1. CaLaNi2Si4 (Amm2), at 2 GPa: GGA-PBEsol density of states within about 0.2 eV of the Fermi energy 0.417 states/eV per atom
2. ordered In0.2Al0.8P0.8Sb0.2 (R3m): r²SCAN (remark: without LO-TO splitting) maximum zone-center phonon frequency (no LO-TO splitting) 465 cm-1